Within r²SCAN+rVV10, atomic S adsorbed on hydroxylated monoclinic ZrO2(-111), with 4.5 bridging OH per nm² (surface coverage 0.75 /nm²) is found to have a minimum S-O distance between adsorbate S and surface O of 1.74 Å and a shortest H-bond distance r(H···S), surface O-H donor of 2.41 Å.